DFT results

DFT-PBE run on hexagonal close-packed Os, (0001) face finished: E_vac − EF = 5.30 eV; vs measured: work function = 5.59 eV (single crystal, (0001) face)
DFT (r2SCAN) run on La3Ta2N6 (space group I4/mmm), (001) surface finished: E_vac − EF = 1.77 eV
DFT (r2SCAN) run on Ca3Co2Al4Si7 (space group P-3m1, No. 164), (11-20) face, ISPIN = 1 finished: E_vac − EF = 4.16 eV
DFT-PBE run on Th2Ni3 (space group Cmcm), (010) surface, no spin finished: E_vac − EF = 2.96 eV
DFT (r2SCAN) run on B2 TmMg (space group Pm-3m, No. 221), (110) face finished: E_vac − EF = 3.75 eV
r2SCAN+rVV10 run on ThPt3Hg (space group I4/mmm), (001) surface, another cut finished: E_vac − EF = 3.75 eV
DFT-PBE run on L12 La3In, (111) face finished: E_vac − EF = 3.05 eV
DFT (r2SCAN) run on Ca2NiCu (space group Fm-3m, No. 225), (210) face, ISPIN = 1 finished: E_vac − EF = 2.59 eV
DFT (r2SCAN) run on ThCr2Si2-type BaPd2As2, (103) face finished: E_vac − EF = 3.42 eV
DFT (r2SCAN) run on Ti2AlN (space group P63/mmc, No. 194), (10-12) face finished: E_vac − EF = 3.61 eV
DFT (r2SCAN) run on Nb3Sb4Te3 (space group Im-3m, No. 229), (411) face finished: E_vac − EF = 4.49 eV
DFT (r2SCAN) run on AcNiGe2 (space group Pmmn, No. 59), (010) face, ISPIN = 1 finished: E_vac − EF = 3.53 eV
DFT (r2SCAN) run on AcRhAlSi2 (space group I4mm, No. 107), (100) face finished: E_vac − EF = 3.70 eV
DFT-PBE run on rock salt LaP, (100) face finished: E_vac − EF = 3.68 eV
DFT-PBE run on PaOs (space group Pm-3m, No. 221), (110) face finished: E_vac − EF = 3.18 eV
DFT (r2SCAN) run on BaMg2Ge2 (space group I4/mmm, No. 139), (103) face finished: E_vac − EF = 3.32 eV
DFT (r2SCAN) run on Y2Co (space group I4/mcm, No. 140), (100) face finished: E_vac − EF = 2.61 eV
DFT (r2SCAN) run on BaAu2 (space group P6/mmm, No. 191), (20-21) face finished: E_vac − EF = 3.24 eV
r2SCAN+rVV10 run on LiReAl (space group P4/nmm), (001) surface finished: E_vac − EF = 3.16 eV
DFT (r2SCAN) run on SrBeSi (space group P63/mmc, No. 194), (10-12) face finished: E_vac − EF = 3.20 eV
DFT (r2SCAN) run on NbP2 (space group C2/m, No. 12), (20-1) face finished: E_vac − EF = 5.08 eV
DFT (r2SCAN) run on Ac3Au2Si2 (space group C2/m, No. 12), (100) face finished: E_vac − EF = 2.40 eV
DFT-PBE run on YZr2Mo6 (space group P-3m1, No. 164), (0001) face finished: E_vac − EF = 2.69 eV
DFT (r2SCAN) run on MgNi2Ga (space group Fm-3m), (110) surface, no spin finished: E_vac − EF = 4.28 eV